Computed values

[r2SCAN] a Ga dangling bond (backed by three N) with added F near the interface of SiO2 on GaN(1-100), 0.6 Å into the GaN from interface 1 (remark: one site in one model; the site was built around H, so may be tight; a lower structure may be missing; not checked against measurements): E_b (>0 bound) vs. interstitial F at 5.2 Å in GaN, E_F = E_VBM(GaN) = 3.26 eV, binding energy (positive if bound) relative to interstitial F 5.2 Å into the GaN, Fermi level at mid-gap of GaN = 3.26 eV, E_b (positive = bound) vs. F_i at 5.2 Å depth in GaN, E_F = E_CBM of GaN = 3.07 eV